Simulation summary

Q: What does harmonic transition-state theory on rev-vdW-DF2 give for the reaction HCN* → CH* + N* on Si-terminated NbSi2(10-12) precovered with 3.9 Si per nm² (1.53 nm² cell) (remark: this method missed its lab check on clean surfaces' barriers; the surface itself rearranges; an adsorbed state may be short-lived; the search may have missed a lower arrangement of the layer)?
A: The base-10 logarithm of the per-site reverse rate constant in s⁻¹ at 300 °C and unit coverages is -5.2.

Task: estimate the optB86b-vdW on r2SCAN geometries result for Li_i in orthorhombic TiSi2 (Cmcm) (remark: not checked against measurements).
Answer: dissolution energy of Li, referenced to bulk Li 1.94 eV

Q: What does r2SCAN+rVV10 on rescaled r2SCAN geometries give for Cl trapped at a vacancy of Nb in Nb2N (P-31m) (Cl next to 5 Nb and 4 N, including the vacancy's formation, Cl taken from Cl2 gas, removed Nb referred to the pure element) (remark: not checked against measurements)?
A: The E_sol (no ZPE) is 2.71 eV and the E_sol incl. r2SCAN ZPE is 2.74 eV.

Task: estimate the vdW-DF2 result for (benzene)(1,3-cyclohexadiene)ruthenium adsorbed on bare θ-TaN(0001), ending in Ta (non-dissociative adsorption, θ = 1.12 nm⁻²) (remark: the same calculation in r2SCAN+rVV10 missed its lab check; partly dissociated, with a bond stretched by over 18%; the surface is metastable, as it has a lower form).
Answer: adsorption energy, negative when adsorption is favourable -3.07 eV

Q: What does DFT-r2SCAN give for an extra Sn atom in H-free amorphous silicon oxycarbide with 9% C (in charge state 0, mean value across supercells) (remark: the glass is a bond-switching model)?
A: The Bader charge of Sn at the start of migration is 1.14 e, the total magnetic moment in the initial state of migration is 0.0 μB, the shortest interatomic distance to Sn in the initial state of migration is 2.01 Å and the distortion energy of the amorphous matrix in the initial state of migration is 4.45 eV.

Q: What does PBEsol on HSE06 geometries give for C_i-Si_C in 4H-SiC (4H polytype, charge +1, spin 1/2, on the quasi-cubic site of C, about Cs symmetry, nucleus: Si with 3 C at 1.85 to 1.87 Å and 1 Si at 2.18 Å, 2.93 Å from the atom with the most spin, mean of 2 alike) (remark: this charge is never the stable one; the isotropic part lacks core polarization)?
A: The Fermi-contact hyperfine coupling a for silicon-29 is -57.0 MHz and the anisotropic HF interaction constant b for ²⁹Si (defined by A∥ = a + 2b) is -6.77 MHz.

Q: What does LAK on r2SCAN geometries give for an O atom (bonded to 2 In and 1 Ga; 2.72 Å from the defect) at an O vacancy with one H 3.1 Å away (charge -1; as H on metal; the missing O was bonded to 2 Ga and 1 Zn; the metals nearest to the vacant site are In at 1.8 Å, Zn at 2.1 Å, Ga at 2.7 Å, In at 3.0 Å and Ga at 3.1 Å) in amorphous In-Ga-Zn-O (In:Ga:Zn = 1:1:2) (remark: such values missed their lab check; a learned potential made the glass; it may ionize in a larger cell; metals trap two of the electrons, and in HSE06 such forms are almost never as stable as charge +1)?
A: The C_Q(¹⁷O) is 4.24 MHz.

Q: What does RPBE on r2SCAN geometries give for vacancy-assisted In migration in cubic RuSi (Pm-3m) (Si-site substitutional–vacancy pair, vacancy also on the Si site) (remark: the same calculation in r2SCAN missed its lab check)?
A: The activation energy for diffusion with a frozen-in vacancy concentration is 1.92 eV.

Task: estimate the r2SCAN on HSE06 geometries result for Re on Ga's site in wurtzite GaN (P63mc) (charge +3, spin 1/2, about Cs symmetry, nucleus: Ga with 4 N at 1.91 to 2.09 Å, 3.29 Å from the atom with the most spin) (remark: the isotropic part lacks core polarization; in a test radical the isotropic part was over 25% off the all-electron value).
Answer: gallium-69 contact hyperfine constant 6.15 MHz and b(⁶⁹Ga) (axial hf term, A∥ = a + 2b) 0.55 MHz

Q: What does LAK on r2SCAN geometries give for an H atom (neighbours Zn at 1.77 Å (which has 4 O), In at 1.85 Å (4 O); nearest O at 2.45 and 2.54 Å) at an O vacancy holding one H (charge -1; as H on metal; the missing O was bonded to 2 In, 1 Ga and 1 Zn; nearest metals In at 1.8 Å, Zn at 1.9 Å, Ga at 2.3 Å, In at 2.6 Å and Zn at 3.0 Å) in InGaZnO4 with an amorphous structure (remark: such values missed their lab check, which had only other elements; a learned potential made the glass; it may ionize in a larger cell; metals trap two of the electrons, and in HSE06 such forms are almost never as stable as charge +1)?
A: The nuclear quadrupole coupling constant C_Q of ²H is 0.041 MHz and the asymmetry parameter η of the electric field gradient tensor is 0.83.

Q: What does r2SCAN molecular dynamics give for a recoiling Se atom in WSe2 (2H polytype, bonded to 3 W, 150-atom cell at 0 K, at r2SCAN+rVV10's lattice, kicked about 3° off [000-1], 128° from pointing at a bonded neighbour, on a line that passes 0.2 Å from the W atom 4.9 Å ahead, one trajectory after a recoil of 46.9 eV)?
A: The potential energy increase ΔU with respect to the ideal lattice after 61.81 fs is 17.97 eV, the potential energy increase ΔU with respect to the ideal lattice after 91.16 fs is 24.24 eV, the potential energy increase ΔU with respect to the ideal lattice after 137.36 fs is 32.88 eV, the potential energy increase ΔU with respect to the ideal lattice after 205.96 fs is 22.33 eV, the potential energy increase ΔU with respect to the ideal lattice after 310.37 fs is 22.99 eV and the potential energy increase ΔU with respect to the ideal lattice after 465.27 fs is 22.30 eV.

Task: estimate the HISS result for an O vacancy near the HfO2/SiO2/Si0.75Ge0.25(001) interface (Si0.75Ge0.25 strained to Si) (2.5 Å into the amorphous SiO2 from interface 1, the upper (001) face of Si0.75Ge0.25 against SiO2, at a site bonded to 2 Si, Fermi level at the VBM of Si0.75Ge0.25, against O2 molecules) (remark: one site in one model; not checked against measurements).
Answer: ΔHf (q = +2) 8.41 eV, ΔHf (q = +1) 8.30 eV and ΔHf (q = 0) 6.16 eV

Task: estimate the HSE06 on r2SCAN geometries result for a Ga atom (bonded to 4 O at 1.83 to 1.92 Å) in amorphous In-Ga-Zn oxide (In:Ga:Zn = 2:1:1) (defect-free, quenched sample 8) (remark: such values missed their lab check; a learned potential made the glass).
Answer: ⁷¹Ga NMR quadrupolar coupling parameter C_Q 17.1 MHz

Q: What does PBEsol on r2SCAN geometries give for Cl dopant at an N lattice site, cation-plane coherent TB on (111), in cubic ZrN (Fm-3m) (remark: not checked against measurements; the reference site may not be converged)?
A: The E_seg at the site nearest the fault plane, negative for binding is -0.153 eV.

Task: estimate the rev-vdW-DF2//r2SCAN+rVV10 result for the etch step (*O)3Si(OH) + HF(g) + HF(g) → (*O)3SiF + HF(g) + H2O(g) (HF replacing OH, with a second HF as the proton's relay) on amorphous SiO2 with 2.1 OSiMe3 and 2.1 OH per nm² (at the Si that starts bonded to O at 1.60, O at 1.61, O at 1.62 and O at 1.65 Å, whose 1.62 Å bond breaks, 1.45 nm² cell) (remark: not checked against measurements; one patch of a glass that a learned potential made; one site of one small amorphous model).
Answer: ΔE_ads of the co-adsorbed reactant pair (negative if favorable) -1.04 eV, ΔE_rxn with reactants and products at infinite separation -0.09 eV, energy of the adsorbed products relative to the separated reactants -0.98 eV and product desorption energy (total for both gas molecules) 0.89 eV

Q: What does HSE06 on r2SCAN geometries give for GaN (P63mc) with Hf on 6.25% of the Ga sites (2.7×10²¹ cm⁻³) (periodic array of neutral dopants, at the undoped r2SCAN lattice, no spin-orbit coupling) (remark: this method missed its lab check; the Fermi level is uncertain)?
A: The EF − EV is 4.934 eV and the optical band gap widening is 2.074 eV.

Task: estimate the r2SCAN+rVV10//rev-vdW-DF2 result for CH3CH(CH3)CH3 on Al-terminated ZrAl3(110) with the ZrAl₃-type (D0₂₃) structure (remark: the same calculation in rev-vdW-DF2 missed its lab check).
Answer: surface binding energy of the adsorbate, Eb (negative if bound) -0.34 eV and formation energy referenced to gas-phase CH4 and H2 1.81 eV

Q: What does DFT-HSE06 give for P21/c HfO2 with 18.8% of the cations replaced by Ho, charge-balanced by O vacancies at 4.69% site concentration (zero stress, one Hf26Ho6O61 special quasirandom structure (SQS)) (remark: not checked against measurements; 4f levels left out)?
A: The computed Eg (counting any defect levels) is 5.38 eV.

Task: estimate the ωB97M-V/SMD//B3LYP-D4 with 12 explicit outer waters result for [TiO(C2H4NO2)2(OH)2]2- (solvent: water) (octahedral, singlet, ligand bound by 2 amine N and 1 carboxyl O; ligand, in any protonation state: glycinate).
Answer: sum of IAO charges on the outer-shell water molecules -0.70 e

Q: What does rev-vdW-DF2 give for SiH2Cl2(ads) on clean Ru(10-10) (coverage 1.09 per nm², reacted: split into SiH (on Ru), H (on Ru) and 2 × Cl (on Ru), 1 Si-H and 2 Si-Cl bonds opened) (remark: the same calculation in r2SCAN+rVV10 missed its lab check; other products may be lower)?
A: The E_ads for reactive adsorption from the gas phase (negative if exothermic) is -4.53 eV.

Q: What does DFT-r2SCAN give for an O atom (bonded to 1 Ga and 2 Zn at 1.80 to 1.95 Å) in amorphous In-Ga-Zn-O (In:Ga:Zn = 1:3:6) (melt-quench model no. 8, without defects) (remark: such values missed their lab check; a learned potential made the glass; the sign means little, as η is near 1)?
A: The C_Q(¹⁷O) is -3.12 MHz and the asymmetry parameter η of the electric field gradient tensor is 0.99.

Q: What does DD-r2SCAN give for H_i-V_N in beta-Si3N4 (3-coordinate N site, mean N–Si bond length 1.74 Å, spin-only moments 1 μB (charge -1) and 0 μB (charge -2), charge -1 in a higher-lying local minimum) (remark: one charge is never the lowest (negative U))?
A: The mass-weighted structural difference ΔQ = (Σ mi ΔR_i²)^½ between charge states -1 and -2 is 1.78 amu^½ Å and the largest atomic displacement between the -1 and -2 charge states is 0.26 Å.

Task: estimate the r2SCAN+rVV10 result for a CuInP2S6-type monolayer of CuAlP2S6 (uniform polarization reversal at fixed lattice, starting with the dipole pointing up, s is the path length over all atoms) (remark: not checked against measurements).
Answer: mobile-cation height above the midplane at s = 0.26 Å 1.00 Å, mobile-cation height above the midplane at s = 0.52 Å 0.75 Å, mobile-cation height above the midplane at s = 0.78 Å 0.50 Å, mobile-cation height above the midplane at s = 1.02 Å 0.27 Å and mobile-cation height above the midplane at s = 1.3 Å 0.00 Å

Q: What does DFT-r2SCAN give for an O atom (bonded to 3 In and 1 Zn; 2.52 Å from the defect) at an O vacancy (charge 0; the missing O was bonded to 3 In; nearest metals In at 1.8 Å, In at 1.9 Å, In at 2.2 Å, Zn at 3.4 Å and Zn at 3.5 Å) in amorphous indium zinc oxide with an atomic In:Zn ratio of 5:1 (remark: such values missed their lab check; a learned potential made the glass; it may ionize in a larger cell; includes a lasting rearrangement of the glass)?
A: The C_Q(¹⁷O) is -2.35 MHz and the asymmetry parameter η of the electric field gradient tensor is 0.65.

Task: estimate the DFT (LDA) result for polar o-Hf0.5Zr0.5O2 with 6.25% of the cations replaced by Mg and 3.12% of the O sites left vacant as compensation ((001) film, +2% biaxial strain, one Hf15Zr15Mg2O62 SQS, lowest-barrier unconstrained switching path found, 32 f.u.) (remark: not checked against measurements).
Answer: ferroelectric switching barrier 22.2 meV per formula unit

Q: What does DFT-PBEsol give for polar orthorhombic (Pca21) ZrO2 with La on 9.38% of the cation sites and V on 9.38% of the cation sites (stress-free, one quasi-random Zr26La3V3O64 cell) (remark: not checked against measurements; the polar phase is strongly distorted)?
A: The ε∞ (mean) is 5.67.

Task: estimate the rev-vdW-DF2 result for atomic H adsorbed on Ir(111) precovered with 1.9 (Cp) per nm² (1.61 nm² cell) (remark: this method missed its lab check on clean surfaces; the layer has a lower arrangement that the search missed).
Answer: energy of formation from H2(g) -0.52 eV

Task: estimate the transition-state theory on r2SCAN+rVV10 result for the etch step *AsH + HBr(g) → Br (on 1 In) + *AsH-H (HBr splitting its H-Br bond; once the site has reacted with 1 HBr) on clean In0.5Ga0.5As(110) (in-plane cell area of 1.46 nm²) (remark: not checked against measurements; a barrierless path may exist; a lower path may exist; the alloy is an ordered stand-in).
Answer: common logarithm of the rate in s⁻¹ per empty site for crossing the barrier from the gas at 1 Torr and 250 °C 2.6, common logarithm of the rate in s⁻¹ per empty site for crossing the barrier from the gas at 1 Torr and 600 °C 2.9, log10 k (k in s⁻¹, reaction from the adsorbed state, 25 °C) 0.3, log10 k (k in s⁻¹, reaction from the adsorbed state, 250 °C) 5.9 and log10 k (k in s⁻¹, reaction from the adsorbed state, 600 °C) 8.9

Q: What does r2SCAN+rVV10//rev-vdW-DF2 give for the OH adsorbate on Rh(111) with an existing adlayer of 1.9 C5H4Me per nm² (A = 1.57 nm²) (remark: the same calculation in rev-vdW-DF2 missed its lab check on clean surfaces; the slab's lower magnetic state isn't used)?
A: The formation energy referenced to gas-phase H2O and H2 is -0.15 eV.

Q: What does HSE06 on r2SCAN geometries give for an O atom (bonded to 1 Ga and 3 Zn; 2.54 Å from the defect) at interstitial H (charge -1; as H on metal; nearest metals Zn at 1.6 Å, Ga at 1.8 Å, Zn at 2.4 Å, Ga at 3.0 Å and Zn at 3.1 Å) in amorphous gallium zinc oxide with an atomic Ga:Zn ratio of 1:1 (remark: such values missed their lab check; a learned potential made the glass; usually not the lowest form at this charge)?
A: The C_Q(¹⁷O) is -2.27 MHz.

Q: What does HSE06 ΔSCF on r2SCAN+rVV10 geometries give for a C atom (bonded to 2 H, C and S) of intact adsorbed EtSH on amorphous HfO2 bearing 6.7 fluorine atoms per square nanometer (θ = 0.84 nm⁻²) (remark: its lab check passed, but had no case like this; one small patch, and a learned potential made the glass; the surface is metastable, as it has a lower form)?
A: The C 1s core-level binding energy (CLBE, from the surface's pre-adsorption vacuum level, aligned to one measured peak) is 291.53 eV.

Q: What does LAK on r2SCAN geometries give for an O vacancy with one H 4.0 Å away (charge 0; as H on metal; the missing O was bonded to 4 Zn; the metals nearest to the vacant site are Zn at 1.7 Å, Zn at 1.9 Å, Zn at 2.0 Å, In at 2.5 Å and Zn at 3.2 Å) in amorphous In-Ga-Zn-O (In:Ga:Zn = 5:1:6) (remark: not checked against measurements; a learned potential made the glass; it may ionize in a larger cell; this form is never the stable one in HSE06)?
A: The standard deviation of the complete electron paramagnetic resonance line shape from hyperfine coupling to indium, gallium and hydrogen nuclei is 17.2 mT, the standard deviation of the full EPR spectrum due to In, Ga and H hyperfine splittings excluding the largest-contributing nucleus is 13.6 mT and the spin participation ratio (as a fraction of a cell of about 160 atoms) is 0.077.